[r2SCAN] tetragonal LaCu₄Sb₃ (space group No. 123): La 5d PDOS per atom integrated over occupied states = 2.2, La 5d-band center vs. E_F (occupied states) = -2.96 eV, La 4f PDOS per atom integrated over occupied states = 0.2, La 4f-band center vs. E_F (occupied states) = -1.55 eV, Cu 3d PDOS per atom integrated over occupied states = 9.8, Cu 3d-band center vs. E_F (occupied states) = -3.46 eV
[r²SCAN+rVV10] monoclinic La₄PdPtI₂ (space group No. 10): La 5d PDOS per atom integrated over occupied states = 2.1, La 5d-band center vs. E_F (occupied states) = -2.45 eV, La 4f PDOS per atom integrated over occupied states = 0.2, La 4f-band center vs. E_F (occupied states) = -2.57 eV, Pd 4d PDOS per atom integrated over occupied states = 9.1, Pd 4d-band center vs. E_F (occupied states) = -3.96 eV